At the rev-vdW-DF2//r2SCAN+rVV10 level, the reaction OH* + HCOOH → O2CH* + H2O (surface group's replacement) on rutile SnO2(110), hydroxylated with 4.7 terminal OH/nm² and 4.7 bridging OH/nm² (1.29 nm² cell) (remark: not checked against measurements; sensitive to the slab's thickness) shows a ΔE‡ (from the adsorbed state) of 1.00 eV, an apparent barrier referenced to separated reactants of 0.36 eV and a backward barrier from the adsorbed products of 1.00 eV.